Simulation summary

The reaction Al(CH3)3(g) → Al(CH3)2* + CH3* (dissociative adsorption; Al(CH3)2 goes to the Sb atom and CH3 to the Al atom) at two bonded surface atoms (bare Al and bare Sb) on clean AlSb(110) (1.61 nm² cell) was studied in r2SCAN+rVV10, where its Al-Sb bond length of the newly formed bond in the product equals 2.65 angstrom and its C-Al bond length of the newly formed bond in the product equals 1.96 angstrom.